Simulation summary

SrPbCu4O6 in C2/m, -4.5% uniaxial strain along [100] by r2SCAN -> d_max from Sr to its first coordination shell 2.671 Å, average transverse strain 1.672 %
orthorhombic MoSrO3 in Imma, +1.6% (001) biaxial strain by r2SCAN -> d_max from Sr to its first coordination shell 2.852 Å, ε_⊥ (normal to the (001) plane) -1.462 %
inverse perovskite Sr3GeO in Pnma by r2SCAN -> d_max from Sr to its first coordination shell 2.569 Å
orthorhombic FePdSrAs2 in F222, +0.8% uniaxial strain parallel to [001] by PBEsol -> d_max from Sr to its first coordination shell 3.496 Å, average transverse strain -0.259 %
SrNiPb2 in Cmcm, at 4.5 GPa by r2SCAN -> d_max from Sr to its first coordination shell 3.832 Å, ΔV/V -6.981 %
orthorhombic SnAu2SrSe4 in I222, at 8 gigapascals by r2SCAN -> d_max from Sr to its first coordination shell 3.075 Å, ΔV/V -17.07 %
SrCu2O3 in Pmmn, at 20 GPa by PBEsol -> d_max from Sr to its first coordination shell 2.471 Å, ΔV/V -15.18 %
SrN6 in P21/m, +1% uniaxial strain along [100] by r2SCAN -> d_max from Sr to its first coordination shell 2.954 Å, average transverse strain -0.258 %
orthorhombic ZrSrO3 in Pnma, +1% (100) biaxial strain by HSE06 -> d_max from Sr to its first coordination shell 2.912 Å, ε_⊥ (normal to the (100) plane) -0.733 %
BaSr3O8 in Fmmm, -1% uniaxial strain along [001] by HSE06 -> d_max from Sr to its first coordination shell 2.619 Å, average transverse strain 0.232 %